We ran r2SCAN on CaLa$_2$Mg$_5$ (No. 139) and found that its site moments (La) is 0.10 μB.